Formula & Space group & Case & Functional & Result \\
\hline
wurtzite ZnO & P63mc & -2.4% biaxial strain in the (0001) plane & PBEsol & lowest optical-branch frequency at the BZ center (negative for an imaginary mode) 82.25 cm^-1 \\
Bi$_4$S$_3$Te$_3$ & No. 10 & - & PBE+D3(BJ) & lowest optical-branch frequency at the BZ center (negative for an imaginary mode) 30.27 cm^-1 \\
HgS$_2$Te$_2$Zn$_3$ & No. 156 & - & Stillinger-Weber (force field) & lowest optical-branch frequency at the BZ center (negative for an imaginary mode) 23.23 cm^-1 \\
CaC2-type calcium dioxide & - & - & r2SCAN+rVV10 & lowest optical-branch frequency at the BZ center (negative for an imaginary mode) -70.61 cm^-1 \\
HfN$_2$Zr & No. 187 & (0001) plane strained biaxially by -2.4% & PBEsol & lowest optical-branch frequency at the BZ center (negative for an imaginary mode) 166.7 cm^-1 \\
CdSe$_2$Zn & No. 156 & - & PET-OMAD-S (machine-learned potential) & lowest optical-branch frequency at the BZ center (negative for an imaginary mode) 41.15 cm^-1 \\
Al$_3$Ga$_2$N$_6$Y & No. 156 & - & PET-OMat-S (machine-learned potential) & lowest optical-branch frequency at the BZ center (negative for an imaginary mode) 78.05 cm^-1 \\
scheelite-type LuVO4 & I41/a & - & PBEsol & lowest optical-branch frequency at the BZ center (negative for an imaginary mode) 112.4 cm^-1; one-third of the trace of the high-frequency dielectric tensor 5.358; n$_{avg}$ (long-wavelength limit, mean over directions) 2.315; birefringence Δn (n$_e$ − n$_o$) -0.123 \\
CuNb & No. 187 & - & LDA & lowest optical-branch frequency at the BZ center (negative for an imaginary mode) 123.7 cm^-1 \\
CCdSeZr & No. 156 & - & SevenNet-l3i5 (machine-learned potential) & lowest optical-branch frequency at the BZ center (negative for an imaginary mode) 69.30 cm^-1 \\
O$_4$SnTi & No. 119 & - & PBE & lowest optical-branch frequency at the BZ center (negative for an imaginary mode) 72.66 cm^-1; one-third of the trace of the high-frequency dielectric tensor 5.380; n$_{avg}$ (long-wavelength limit, mean over directions) 2.320; birefringence Δn (n$_e$ − n$_o$) -0.074 \\
GaInN$_2$ & No. 156 & -4.5% strain along [1$\bar{1}$00], no Poisson relaxation & GFN1-xTB (tight binding) & lowest optical-branch frequency at the BZ center (negative for an imaginary mode) 76.43 cm^-1 \\